[r2SCAN] Te-doped Si3Ge (P-4m2, 3.12% of Ge sites substituted, 3.8×10²⁰ cm⁻³), neutral dopants periodically arranged in the ordered alloy, cell fixed to the undoped r2SCAN one, site point group -42m (remark: not checked against measurements): average Te nearest-neighbor distance = 2.654 angstrom, off-centre displacement of tellurium = 0.00 angstrom, mean nearest-neighbour distance at the substitution site in the pristine host = 2.396 angstrom